Calculated properties

formula  functional  remark  activation barrier from the adsorbed reactant [eV]
dissociation of adsorbed Al(N(CH3)3) into Al* and N(CH3)3* on Ru(0001)  rev-vdW-DF2  this method missed its lab check  1.13